{"compound": "thallium monosulfide (TlS)", "space_group": "#64", "method": "HSE06", "theoretical least direct gap [eV]": 0.95, "expt.": "TlS (TlS II, α-NaFeO2 type, R-3m): optical gap = 1.0 eV (298 K, metastable high-pressure phase, measured at ambient pressure; approximate, ±0.1 eV, optical absorption)"}